Crystal  Case  Method  Remark  Gibbs energy barrier at 25 °C (largest rise from the reactants or any minimum reached first) [kJ/mol]
the aqueous oxidation of the In-P bond of In(OH)2(H2O)-PH2 (a cluster model of InP) by H2O2  4 further explicit waters, etchant at 1 mol/L, a second alternative to the lowest path found, multistep oxidation  r2SCAN-D4/SMD//B3LYP-D4  this method missed its lab check; the metal has fewer neighbors than in many solids, so may react far more easily than its film; the metal may hold too few waters; ωB97M-V's barriers on metals are below measured ones  74.4